Task: estimate the r²SCAN ΔSCF on HSE06 geometries result for a Zr atom (bonded to 5 O at 2.02 to 2.13 Å; 3.6 Å from the defect's centre; 0.8 Å into the amorphous ZrO2 from the interface) at an O vacancy (charge 0; 4.1 Å into the amorphous ZrO2 from the interface) in a stack of amorphous ZrO2 on amorphous Al2O3 (remark: atoms' shifts narrowly missed their lab check; one small model of the interface; includes a wider rearrangement of the stack).
Answer: Zr 3d binding energy shift with respect to the same atom without the defect -0.46 eV